compound & space group & theory & remark & result \\
\hline
V6W2Al & C2/m & r²SCAN & - & formation enthalpy -0.07 eV per atom \\
La₂SbS₅Br & Pnma & r²SCAN & - & m*_DOS (electrons) 2.0 m_0; effective density of states in the conduction band at 300 K 7.1e+19 cm^-3; energy of the next conduction band above the lowest one 0.00 eV; mh* 1.7 m_0; mh* (DOS) 5.9 m_0; effective density of states at the valence band edge at 300 K 3.6e+20 cm^-3 \\
RbBe2RhF8 & R-3m & r²SCAN & - & shortest Be–F distance 1.47 Å; shortest Rh–F distance 1.97 Å; shortest Rb–F distance 3.07 Å \\
NiIr & Pmmn & r²SCAN & - & shear elastic modulus 124 GPa; Young's modulus 323 GPa; Poisson coefficient 0.30; mass density 16.5 g/cc; modulus of hydrostatic compression 274 GPa; universal anisotropy factor AU 0.44 \\
Sr₃BO₅ & I4/mcm & r²SCAN & - & formation enthalpy -2.81 eV per atom \\
U₂Mo₃Ge₄ & P2₁/c & r²SCAN & - & U magnetic moment 2.15 Bohr magnetons \\
Nb12InSb3 & Pmmm & r²SCAN & metallic, and in good metals electrons carry most of the heat & ratio of bulk to shear moduli (K/G) 2.75; speed of sound (longitudinal) 5.38 km s⁻¹; S-wave velocity VS 2.66 km s⁻¹; average speed of sound 2.99 km s⁻¹; θ_Debye 337 K; glass limit of κ_lat 0.85 W/mK \\
Sr₂AgGe₃ & Fmmm & r²SCAN & - & first-neighbor distance r(Ge–Ge) 2.46 Å; shortest Ag–Ge distance 2.54 Å; shortest Sr–Ge distance 3.36 Å; shortest Sr–Ag distance 3.42 Å \\
Y₂MnTe₄ & Fd3̄m & r2SCAN+rVV10 & - & ratio of bulk to shear moduli (K/G) 3.10; speed of sound (longitudinal) 3.58 km s⁻¹; S-wave velocity VS 1.70 km s⁻¹; average speed of sound 1.91 km s⁻¹; θ_Debye 176 K; glass limit of κ_lat 0.37 W/mK \\
Ga₂TeSeS & Cc & r2SCAN+rVV10 & - & S NQCC (absolute value) 18.6 MHz; highest zero-field quadrupole resonance frequency of the S nuclei 9.35 MHz \\
Nb3Pt4Al2 & C2/m & r²SCAN & - & V/N 15.7 Å^3/atom \\
C₁₁H₆O₃ & C2/c & r2SCAN+rVV10 & - & avg. Bader charge (C) 0.27 e; avg. Bader charge (H) 0.10 e; avg. Bader charge (O) -1.18 e \\